Calculations on DyHg (No. 221) with r²SCAN yield a permittivity at 633 nm (ε1) of 2.0 and a permittivity at 633 nm (ε2) of 16.

With r2SCAN shifted to the HSE06 gap, we obtain for Pu2O(PO4)2 (Cmce) a refractive index at 589 nm (along a) of 1.73, a refractive index at 589 nm (along b) of 2.08 and a refractive index at 589 nm (along c) of 1.86.

Calculations on C6H16I2N2Pd (No. 15) with r2SCAN+rVV10 yield an electrons per atom (filled shells, C 2p) of 3.0, a band centre from the valence band top (filled shells, C 2p) of -5.63 eV, an electrons per atom (filled shells, I 5p) of 5.4 and a band centre from the valence band top (filled shells, I 5p) of -1.06 eV.

Calculations on Y2Hf3Ge4 (No. 92) with r²SCAN yield a calculated band gap of 0.00 eV.

Calculations on Cu2FeSbO6 (No. 1) with r2SCAN+U yield a bulk over shear modulus of 2.57, a longitudinal sound speed of 6.56 km/s, a transverse sound speed of 3.32 km/s, a mean sound speed of 3.73 km/s, a Debye temperature of 505 K and a minimum lattice thermal conductivity of 1.5 W/(m K).

With r²SCAN, we obtain for SrAu9In2 (No. 166) a volume of 20.8 Å³/atom.

Calculations on Ac2ZrP2N6 (No. 166) with r²SCAN yield a mean Bader charge (Ac) of 2.15 e, a mean Bader charge (Zr) of 2.51 e, a mean Bader charge (P) of 2.77 e and a mean Bader charge (N) of -2.06 e.

With r²SCAN, we obtain for Ca8Pd2Au (No. 8) a states at Fermi level with spin-orbit coupling of 0.62 per eV per atom.

Calculations on V2C (No. 62) with r²SCAN yield an electrons per atom (filled shells, V 3d) of 3.9, a band centre from the Fermi level (filled shells, V 3d) of -2.22 eV, an electrons per atom (filled shells, C 2p) of 3.3 and a band centre from the Fermi level (filled shells, C 2p) of -4.39 eV.

Calculations on Mn2Co2NiPtAl2 (No. 115) with r²SCAN yield an interband ε2 (3 eV) of 15 and an interband ε2 (5 eV) of 7.3.

Calculations on V5Mo4Zn (No. 123) with r²SCAN yield a states at the Fermi level of 0.68 per eV per atom.

With r²SCAN, we obtain for Zr6IrGe2 (No. 189) an absorption of a small sphere in water (400 to 700 nm) of 15 μm²/μm³ and an absorption of a small sphere in water (700 to 1350 nm) of 4.9 μm²/μm³.

With r2SCAN shifted to the HSE06 gap, we obtain for TmLuCu2O2Se2 (No. 99) a refractive index at long wavelengths of 2.61, an electronic permittivity of 6.81, a refractive index at 589 nm of 2.80, a birefringence at long wavelengths of 0.077, a birefringence at 589 nm of 0.151 and an onset of direct absorption at 1 per μm of 2.32 eV.

With r²SCAN, we obtain for ScNi2Zn (No. 139) a mean Bader basin volume (Sc) of 9.8 Å³, a mean Bader basin volume (Ni) of 15.1 Å³ and a mean Bader basin volume (Zn) of 13.5 Å³.

With r²SCAN, we obtain for LiSrC3O3N3 (No. 15) a mean Bader basin volume (Li) of 3.1 Å³, a mean Bader basin volume (Sr) of 17.3 Å³, a mean Bader basin volume (C) of 4.0 Å³, a mean Bader basin volume (O) of 15.4 Å³ and a mean Bader basin volume (N) of 13.8 Å³.

Calculations on Ti2VMo6 (No. 12) with r²SCAN yield a states at the Fermi level per eV per atom of its element (Ti 3d) of 0.93, a states at the Fermi level per eV per atom of its element (V 3d) of 1.20 and a states at the Fermi level per eV per atom of its element (Mo 4d) of 0.45.